{"formula": "zinc-blende HgSe", "case": "(110) surface plane, 8.9-Å-thick slab", "xc": "RPBE", "remark": "doubtful: it includes the strain energy of another functional's geometry", "surface energy [J/m²]": 0.08}